Calculated properties

1. Ba$_2$HfZrO$_6$ [Fm$\bar{3}$m]: PBE calculated widest band gap in the vicinity of the Fermi level 3.303 eV, calculated energy separation between the highest filled and lowest empty states 3.303 eV